Crystal & Space group & Case & Theory & Remark & Result \\
\hline
B2 Cd1 O4 & Cccm & +1.6% uniaxial strain along [100], other dimensions held & r2SCAN & - & static k value 10.6 \\
Mn1 Ru2 Sc2 Sn1 & P-3m1 & - & r2SCAN+rVV10 & - & atomic volume 16.5 Å³/atom \\
Ag1 Ba2 Cu1 & P4/mmm & - & HSE06 & - & D(E) averaged from about 0.2 eV below to about 0.2 eV above E$_{F}$ 0.827 states/eV per atom \\
Au1 Cu2 Mg1 & I4/mmm & - & MACE-MPA-0 (machine-learned potential) & - & atomic volume 14.9 Å³/atom \\
ordered Hg$_{0.25}$Zn$_{0.75}$Se$_{0.5}$Te$_{0.5}$ & R3m & - & HSE06 & - & calculated minimum vertical band gap 0.473 eV; directionally averaged hole effective mass (harmonic mean) 0.211 m0 \\
Au1 In1 S1 Te1 & Cc & - & PBEsol & - & E$_{f}$ -0.25 eV atom⁻¹ \\
Ag1 La1 Si1 & I4$_{1}$md & -1.2% biaxial strain in the (001) plane & PBEsol & - & lowest zone-centre optic mode frequency (negative when imaginary) 78.27 cm^-1 \\
As1 B6 N5 & P31m & - & PBEsol & - & effective mass of electrons 0.39 m0 \\
Nb3 Ta4 Ti1 & P4/mmm & - & HSE06 & doubtful: it includes the strain energy of another functional's geometry & E$_{f}$ 0.04 eV atom⁻¹ \\
ordered Ga$_{0.5}$Al$_{0.5}$As$_{0.5}$Sb$_{0.5}$ & P3m1 & - & LDA & doubtful: it includes the strain energy of another functional's geometry & E$_{f}$ -0.22 eV atom⁻¹ \\
Al3 As2 Sb1 & P31m & - & PBEsol & - & effective mass of electrons 0.12 m0 \\
BaSrO4 & Cmmm & - & r2SCAN & - & mean high-frequency relative permittivity 3.236; zero-frequency electronic refractive index (directional average) 1.799 \\